Calculated properties

crystal; symmetry; system; theory; work function [eV]
tetragonal TmPt2Si2; I4/mmm; (103)-oriented surface; DFT (r2SCAN); 4.27
tetragonal Pt5InSi; P4/mmm; (113)-oriented surface; DFT (r2SCAN); 5.02